* a single Ru adatom on Ru(0001) with In in a quarter of its top layer: GGA-PBEsol (remark: the added element's arrangement is assumed) nearest Ru neighbor distance at the minimum-energy binding site 2.35 angstrom, vertical adatom height in the most favourable adsorption site, referenced to the clean surface's outermost atom 0.97 angstrom, Bader charge at the most stable site -0.15 e, adatom local spin magnetic moment, magnitude, by Hirshfeld analysis at the energetically most favourable site 0.00 μ_B